Calculated properties

Crystal	System	Functional	Remark	Result
rutile TiO2 supercell (16 formula units) containing 1 oxygen vacancy and 2 Er substituting for Ti	lowest arrangement found, stress-free, space group P1	r²SCAN+rVV10	not checked against measurements; the rutile cell can't hold a distortion that may lower it	average bond length at the Ti sites 1.931 Å; shortest Ti–ligand distance 1.761 Å; effective number of nearest neighbors around Ti 5.4; maximum displacement of titanium atoms from their ideal sites 0.47 Å; average bond length at the Er sites 2.203 Å; shortest Er–ligand distance 2.143 Å
α-PbO2-type TiO2 with 4 Ta for Ti and 1 Ti vacancy in 16 formula units	lowest arrangement found, stress-free, space group C2	r²SCAN+rVV10	not checked against measurements; the α-PbO2-type cell's phonons weren't tested	average bond length at the Ti sites 1.936 Å; effective number of nearest neighbors around Ti 5.4; average bond length at the Ta sites 1.962 Å; effective number of nearest neighbors around Ta 5.5
tantalum- and nitrogen-doped TiO2 of the α-PbO2 type (1 Ta in place of titanium and 1 N in place of oxygen in 8 formula units)	lowest arrangement found, stress-free, space group P1	r²SCAN+rVV10	not checked against measurements; the α-PbO2-type cell's phonons weren't tested	average bond length at the Ti sites 1.947 Å; effective number of nearest neighbors around Ti 5.5; average bond length at the Ta sites 1.985 Å; effective number of nearest neighbors around Ta 5.7
anatase-type TiO2 with Ti-site co-doping by 1 Ca and 2 Ta per 8 formula units	lowest arrangement found, stress-free, space group P1	r²SCAN+rVV10	not checked against measurements	average bond length at the Ti sites 1.933 Å; effective number of nearest neighbors around Ti 5.5; average bond length at the Ta sites 1.971 Å; effective number of nearest neighbors around Ta 5.9; average bond length at the Ca sites 2.275 Å; effective number of nearest neighbors around Ca 5.7
anatase TiO2 with 2 Ce for Ti in 8 formula units	one quasi-random cell, stress-free, space group P-1	r²SCAN+rVV10	not checked against measurements; the anatase cell is partly reconstructed	average bond length at the Ti sites 1.928 Å; shortest Ti–ligand distance 1.853 Å; effective number of nearest neighbors around Ti 5.6; maximum displacement of titanium atoms from their ideal sites 0.81 Å; average bond length at the Ce sites 2.281 Å; shortest Ce–ligand distance 2.195 Å
TiO2:Hf (rutile, 2 Hf_Ti in 8 f.u.)	one quasi-random cell, stress-free, space group P1	r²SCAN+rVV10	not checked against measurements	average bond length at the Ti sites 1.957 Å; shortest Ti–ligand distance 1.893 Å; effective number of nearest neighbors around Ti 5.8; maximum displacement of titanium atoms from their ideal sites 0.13 Å; average bond length at the Hf sites 2.061 Å; shortest Hf–ligand distance 2.031 Å
rutile TiO2 supercell (8 formula units) containing 1 oxygen vacancy and 2 La substituting for Ti	lowest arrangement found, (110) film at 0% biaxial strain, space group P1	r²SCAN+rVV10	not checked against measurements; the rutile cell is partly reconstructed; for one orientation of the dopants	average bond length at the Ti sites 1.895 Å; shortest Ti–ligand distance 1.730 Å; effective number of nearest neighbors around Ti 4.8; maximum displacement of titanium atoms from their ideal sites 0.75 Å; average bond length at the La sites 2.414 Å; shortest La–ligand distance 2.313 Å
rutile TiO2	(001) film clamped to the lattice of MoO2, space group I-4	r²SCAN+rVV10	not checked against measurements	average bond length at the Ti sites 1.928 Å; shortest Ti–ligand distance 1.838 Å; effective number of nearest neighbors around Ti 4.9; maximum displacement of titanium atoms from their ideal sites 0.24 Å; maximum displacement of oxygen atoms from their ideal sites 0.07 Å
(Dy, F) co-doped anatase TiO2 (1 Dy_Ti + 1 F_O in 8 f.u.)	lowest arrangement found, stress-free, space group Cm	r²SCAN+rVV10	not checked against measurements; the anatase cell is probably only metastable	average bond length at the Ti sites 1.937 Å; effective number of nearest neighbors around Ti 5.8; average bond length at the Dy sites 2.219 Å; effective number of nearest neighbors around Dy 5.7
α-PbO2 phase of TiO2 with 1 lead in place of titanium and 1 oxygen vacancy per 16 formula units	lowest arrangement found, stress-free, space group P1	r²SCAN+rVV10	not checked against measurements; the α-PbO2-type cell is partly reconstructed; the α-PbO2-type cell's phonons weren't tested	average bond length at the Ti sites 1.934 Å; effective number of nearest neighbors around Ti 5.4; average bond length at the Pb sites 2.373 Å; effective number of nearest neighbors around Pb 5.3
TiO2:La,Ta (rutile, 1 La_Ti + 1 Ta_Ti in 8 f.u.)	lowest arrangement found, stress-free, space group P1	r²SCAN+rVV10	not checked against measurements; the rutile cell is partly reconstructed	average bond length at the Ti sites 1.907 Å; shortest Ti–ligand distance 1.774 Å; effective number of nearest neighbors around Ti 4.9; maximum displacement of titanium atoms from their ideal sites 0.54 Å; average bond length at the La sites 2.362 Å; shortest La–ligand distance 2.288 Å
α-PbO2-type TiO2 with 2 Ga for Ti and 1 Mo for Ti in 8 formula units	lowest arrangement found, stress-free, space group C2	r²SCAN+rVV10	not checked against measurements; the α-PbO2-type cell's phonons weren't tested	average bond length at the Ti sites 1.926 Å; effective number of nearest neighbors around Ti 5.2; average bond length at the Mo sites 1.867 Å; effective number of nearest neighbors around Mo 5; average bond length at the Ga sites 1.974 Å; effective number of nearest neighbors around Ga 5.8
anatase-type TiO2 with Ti-site co-doping by 1 Mg and 2 Sb per 8 formula units	lowest arrangement found, stress-free, space group P2	r²SCAN+rVV10	not checked against measurements	average bond length at the Ti sites 1.944 Å; effective number of nearest neighbors around Ti 5.7; average bond length at the Sb sites 1.971 Å; effective number of nearest neighbors around Sb 6; average bond length at the Mg sites 2.059 Å; effective number of nearest neighbors around Mg 5.9
rutile-type TiO2 with 1 substitutional La on the Ti sublattice and 1 interstitial H per 16-formula-unit cell	lowest arrangement found, stress-free, space group P1	r²SCAN+rVV10	not checked against measurements; the rutile cell is partly reconstructed; the rutile cell can't hold a distortion that may lower it	average bond length at the Ti sites 1.950 Å; shortest Ti–ligand distance 1.817 Å; effective number of nearest neighbors around Ti 5.6; maximum displacement of titanium atoms from their ideal sites 0.23 Å; average bond length at the La sites 2.315 Å; shortest La–ligand distance 2.248 Å
RP-phase Sr3Ti2O7 co-doped with 2 La and 2 Na at the Sr site per 2 f.u.	lowest arrangement found, stress-free, space group Cc	r²SCAN+rVV10	not checked against measurements	average bond length at the Ti sites 1.930 Å; shortest Ti–ligand distance 1.772 Å; effective number of nearest neighbors around Ti 5.6; maximum displacement of titanium atoms from their ideal sites 0.25 Å; maximum displacement of oxygen atoms from their ideal sites 0.35 Å
Ce-substituted anatase TiO2 (1 Ce on Ti sites per 16 formula units)	stress-free, space group C2	r²SCAN+rVV10	not checked against measurements	average bond length at the Ti sites 1.948 Å; shortest Ti–ligand distance 1.846 Å; effective number of nearest neighbors around Ti 5.9; maximum displacement of titanium atoms from their ideal sites 0.18 Å; average bond length at the Ce sites 2.164 Å; shortest Ce–ligand distance 2.135 Å